Simulation summary

- Ba2ZnAsSb [P21/m]: DFT-HSE06 computed band gap 0.97 eV
- MnPt3Cu [Cmcm]: DFT-HSE06 (remark: not the ground state) computed band gap 0.00 eV
- Sc4Ir2Rh [R-3m], (0001) face, 7.3 Å thick film: PBEsol+DMFT computed band gap 0.00 eV
- ordered LiHf0.25Ti0.75RhPb [P-43m]: ωB97X computed band gap 5.27 eV
- AmOCl [P4/nmm], (100) surface, 5.9 Å film: DFT-HSE06 (remark: doubtful) computed band gap 2.09 eV
- AlSb (aluminum antimonide) [P42/mnm], (100) face, 15.0 Å thick film: DFT-HSE06 computed band gap 0.86 eV [measured: bulk AlSb (cubic, F-43m): band gap = 1.62 eV (298 K)]
- Ag2GaS3 [Cc]: HISS computed band gap 0.00 eV
- Pt5Pd [P4/mmm], (110) face, 7.8 Å thick film: DFT-HSE06 computed band gap 0.00 eV
- MnFeS2 [P-4m2], sheet, 1 layer: HSE06+D3(BJ) computed band gap 0.00 eV
- TaWCN [P-6m2], (11-20) surface, 7.3 Å film: r2SCAN+SOC computed band gap 0.00 eV
- HgTlCl [P4/nmm], (100) face, 10.9 Å thick film: HSE12 computed band gap 1.43 eV
- Au6Zn8Ga [R-3]: DFT-HSE06 computed band gap 0.00 eV